DFT results

FeLiP [P4/nmm] / PBEsol / net magnetic moment μ 0.00 μ_B/atom
BiBr [C2/m] / r2SCAN+D4 / atomic volume 37.4 Å3/atom
AuBr₄Na [P-1] / r2SCAN+rVV10 / atomic volume 29.3 Å3/atom
half-Heusler CaLiP / an optimally tuned hybrid / computed electronic band gap 3.03 eV